We ran LAK on r2SCAN geometries on a Zn atom (bonded to 4 O; to 5 O without the defect; 2.49 Å from the defect) at an O vacancy (charge 0; the missing O was bonded to 1 In, 1 Ga and 2 Zn; nearest metals Ga at 1.5 Å, Zn at 1.5 Å, In at 2.2 Å, Zn at 2.5 Å and Zn at 3.6 Å) in melt-quenched amorphous InGaZnO4 (quench rate 3 K/ps) (remark: such values missed their lab check; a learned potential made the glass) and found that its QCC C_Q for Zn-67 is 19.2 MHz.